DFT results

With PBE, we obtain for Si5Ge7N16 (P1) a cell length a of 5.858 Å, a lattice parameter b of 8.063 Å and a cell length c of 8.087 Å.

Calculations on Hg3Zn2SeTe4 (Cm) with PBE yield a cell length a of 23.45 Å, a lattice parameter b of 4.493 Å, a cell length c of 6.398 Å, a density of 6.766 g/cc, a mean nearest-neighbour distance of 2.688 Å and a β angle of the conventional unit cell of 105.8 deg.

Calculations on I substituting for Se (next to 2 Sn and 1 Zr) in ZrSnSe4 (P2/m) (1 in 16) with PBE+D3(BJ) yield a cell length a of 6.150 Å, a lattice parameter b of 3.787 Å, a cell length c of 6.736 Å, an average bond length at the dopant site (3 nearest neighbors) of 3.038 Å and a per-atom volume change ΔV/V0 of 3.946 %.

With PBEsol, we obtain for hexagonal Laves phase CaMg2 a cell length a of 6.229 Å, a cell length c of 9.863 Å, a density of 1.778 g/cc, a mean nearest-neighbour distance of 3.225 Å and a minimum atomic pair distance r_min of 3.062 Å. Experiment gives it a = 6.22, c = 10.1 Å (MgZn2 type (C14)).

With PBEsol, we obtain for ScTaH2 (Pmmm) (under -0.75% of biaxial strain in the (001) plane ({001} on the underlying tetragonal axes)) a cell length a of 2.998 Å, a lattice parameter b of 3.001 Å and a cell length c of 4.912 Å.

Calculations on Al8N5P3 (P3m1) with PBE yield a cell length a of 3.395 Å and a cell length c of 22.28 Å.

With PBEsol, we obtain for zircon-type HfSiO4 a cell length a of 6.582 Å, a cell length c of 5.966 Å, a density of 6.953 g/cc, a mean nearest-neighbour distance of 1.711 Å and a minimum atomic pair distance r_min of 1.630 Å. As measured, it has a = 6.573 Å (zircon type (hafnon), synthetic) and a density of 7 g/cm³ (hafnon, zircon type).

With PBE, we obtain for K2NaAlAs2 (Ibam) a cell length a of 6.808 Å, a lattice parameter b of 15.11 Å, a cell length c of 6.522 Å, a density of 2.753 g/cc, a mean nearest-neighbour distance of 2.891 Å and a minimum atomic pair distance r_min of 2.558 Å. Experimentally, it has a density of 2.85 g/cm³ (orthorhombic, X-ray density).